At the HSE06-D3(BJ)//r2SCAN+rVV10 level, the etch step (*Ge)2(*SiH)Ge• + SF4(g) → (*Ge)2(*SiH)GeF + SF3(g) (the dangling bond taking F from SF4) on dimerized Si0.5Ge0.5(100)-(2×1) with all dimer atoms singly capped by hydrogen (1.22 nm² surface cell) (remark: not checked against measurements; a structure isn't fully relaxed; its electronic state is in doubt; one random arrangement of the alloy) shows a desorption energy of the gas-phase product of 0.18 eV.
At the transition-state theory on r2SCAN+rVV10 level, the reaction Si-O + HBr → Si-Br + H-O of one molecule with one Si-O bond in amorphous SiOₓ with x = 1.75 (modelled as Si40O70) (at one 1.63 Å bond picked for a low transition state, with the attacked Si bonded to 3 O and 1 Si, and the leaving O to 2 Si at an angle of 129° to the bond) (remark: not checked against measurements; the glass is a bond-switching model; the highest of 2 saddles; rough, as the saddle's unstable mode wasn't resolved; no tunnelling or back reaction) shows a log10 of the attempt frequency in s⁻¹ at 25 °C, including the zero-point energy factor of 9.6, a log10 of the rate constant in s⁻¹ from the pre-reaction complex at 400 °C of 2.7, a lg r at 400 °C (reaction frequency r per bond in s⁻¹, gas uptake equilibrated at 1 bar) of -1.0, a log10 of the attempt frequency in s⁻¹ at 400 °C, including the zero-point energy factor of 10.3, a log10 of the rate constant in s⁻¹ from the pre-reaction complex at 900 °C of 6.1 and a lg r at 900 °C (reaction frequency r per bond in s⁻¹, gas uptake equilibrated at 1 bar) of 1.4.
At the optB88-vdW on rev-vdW-DF2 geometries level, an ordered monolayer of the alkyne C12H5F17 (R-C≡CH → RCC* + ½ H2, R = 1H,1H,2H,2H-perfluorodecyl) on bare Al(111) surface (packing density 2.9 molecules/nm², 1 per supercell) (remark: this kind of calculation missed its lab check; such changes were mostly too negative; noisy by about 0.05 eV; a thicker slab binds a little more weakly) shows a ΔΦ of 0.42 eV.
At the RPBE level, Ta-for-Cu substitution at the (112)[1-10] symmetric tilt grain boundary in the θ phase CuAl2 (solute coverage of one atom per 0.83 nm²) (remark: not checked against measurements; may depend strongly on the coverage; the fracture surfaces are metastable) shows a change in Griffith work of interfacial separation per solute atom (Rice-Wang, negative if embrittling), solute at the energetically preferred site on either fracture surface of 0.34 eV.
At the optB88-vdW//rev-vdW-DF2 level, Ru(PF3)5* → Ru(PF3)4* + PF3* on Ru(0001) precovered with 2.5 I atoms/nm² (surface cell area 1.59 nm²) (remark: this method puts whole depositions too far uphill; an adsorbed state may be short-lived; the layer rearranges into a lower form than its reference; the layer has a lower arrangement that the search missed; the search may have missed a lower arrangement of the layer) shows a reaction energy with each species adsorbed separately of -2.75 eV.
At the DD-PBE0 on HSE06 geometries level, the Na_i-N_O complex in alpha-quartz SiO2 (defect charge -1, electron spin 1/2, point symmetry ~C1) (remark: this charge is never the stable one) shows a N↑ − N↓ summed over all N atoms of 0.00 electrons, a N↑ − N↓ summed over all Na atoms of 0.13 electrons, a N↑ − N↓ summed over all O atoms of 0.39 electrons and a N↑ − N↓ summed over all Si atoms of 0.48 electrons.
At the HSE06 on r2SCAN+rVV10 geometries level, layered hexagonal phase of GaN containing beryllium at 4.17% and germanium at 4.17% of the cation sites, constrained to stay flat (σ = 0, single SQS configuration, Ga44Be2Ge2N48) (remark: not checked against measurements) shows an energy referenced to the wurtzite polymorph of 478.7 meV per formula unit.
According to RPBE//rev-vdW-DF2, Mo((CH3)3CN)2(N(CH3)2)2 adsorbed on Si-terminated tetragonal MoSi2(112) precovered with 2.4 N(CH3)2 per nm² (surface cell area 1.65 nm²) (remark: the same calculation in rev-vdW-DF2 missed its lab check on clean surfaces; it binds differently on the clean surface) has an adsorption energy relative to that on the clean surface (positive = destabilized) of 2.01 eV.
At the r2SCAN molecular dynamics level, one impact of a neutral 25 eV O atom on clean Cu(111) surface (perpendicular impact on a slab at 0 K, lateral offsets of 0.71 and 1.90 Å from two uppermost Cu atoms, depth positive below the highest host atom and negative above) (remark: the total energy wasn't well conserved; one trajectory, not a mean) shows an Ek(projectile) at t = 20.6 fs of 12.14 eV, an Ek(projectile) at t = 26 fs of 12.35 eV, an Ek(projectile) at t = 30.9 fs of 13.87 eV, an Ek(projectile) at t = 36 fs of 12.24 eV, an Ek(projectile) at t = 46.4 fs of 11.17 eV and an Ek(projectile) at t = 51.9 fs of 10.01 eV.
According to r2SCAN ΔSCF on r2SCAN+rVV10 geometries, a C atom (in C2H5; bonded to 3 H and C, and to W of the surface; one of 2 alike) of the adsorbed product of the step ZnEt* → Zn* + Et* (earlier: ZnEt2 dissociates at its bond to Et) on bare W(110) (coverage 0.88 per nm²) (remark: not checked against measurements; the product may have lower forms) has a C 1s core-level shift vs. C bonded to 3 H and C in gaseous DEZ (adsorbate-free surface work function added) of -0.33 eV, an initial-state part of the C 1s shift (relative to C bonded to 3 H and C in gaseous ZnEt2, after adding the adsorbate-free surface's work function) of 2.56 eV and a final-state (screening) part of the C 1s shift (relative to C bonded to 3 H and C in gaseous ZnEt2, after adding the adsorbate-free surface's work function) of -2.89 eV.
According to HSE06 at r2SCAN's lattice, the Ge_Al-C_N complex in wurtzite AlN (charge 0, Cs symmetry, atom: the defect's C, with 1 Ge and 3 Al as neighbours) has a highest single-atom vibrational wavenumber with all other atoms frozen of 826 cm⁻¹.
According to ωB97M-V//r2SCAN+rVV10, CoCp2 adsorbed on hydroxylated monoclinic HfO2(001), with 7.6 bridging OH per nm² (coverage 0.95 per nm², intact) (remark: not checked against measurements) has an adsorbate binding energy Eb (more negative = stronger binding) of -0.79 eV.
According to HSE06 on r2SCAN geometries, an O atom (bonded to 2 In, 1 Ga and 1 Zn; 3.34 Å from the defect) at an O vacancy (charge +2; the missing O was bonded to 2 In and 1 Ga; nearest metals Ga at 2.1 Å, In at 2.4 Å, In at 2.4 Å, In at 3.5 Å and Ga at 3.7 Å) in amorphous 3:2:1 indium-gallium-zinc oxide (remark: such values missed their lab check; a learned potential made the glass) has a nuclear quadrupole coupling constant C_Q of ¹⁷O of 3.60 MHz.
At the HSE06 on r2SCAN+rVV10 geometries level, gallium-doped ZrO2 in the polar Pca2_1 phase, Ga on 12.5% of cation sites with compensating V_O on 3.12% of O sites (coherent with the (001) plane of the polar phase at +2% biaxial strain, in its own most stable orientation, one SQS supercell (Zr28Ga4O62)) (remark: not checked against measurements; the best-oriented polar phase is strongly distorted) shows a relative energy ΔE (vs. monoclinic film) of 34.7 meV per formula unit.
According to PBE0-D3(BJ)/SMD//B3LYP-D4, the aluminum silicate model compound SiF3-OAl(OH)2(H2O) undergoing Si–O rupture through acidic hydrolysis with H3O⁺ in aqueous medium (explicit solvation by 3 further H2O, 1 mol dm⁻³ etchant, by an associative mechanism) (remark: this method missed its lab check; the metal has fewer neighbors than in many solids, so may react far more easily than its film; the metal may hold too few waters; forms with a further bridge, which can be much lower, were left out) has a maximum Gibbs energy rise from the reactants or any minimum to a later transition state at 25 °C of 42.3 kJ mol⁻¹ and a base-10 logarithm of the per-bond Eyring rate in s⁻¹ at 25 °C and an etchant concentration of 1 mol L⁻¹ of 5.4.
At the LC-ωPBE-D3(BJ)/SMD//B3LYP-D4 level, the aqueous oxidation of the Si-As bond of SiH2(OH)-AsH2 (a cluster model of arsenic-doped silicon) by H2O2 with NH3 (3 further explicit waters, etchant at 1 mol/L, its parts already together, multistep oxidation) (remark: this method missed its lab check; the change with temperature is unreliable) shows a decadic logarithm of the Eyring–Polanyi rate per bond in s⁻¹ at 80 °C with the pre-formed etchant complex at 1 mol dm⁻³ of 0.1.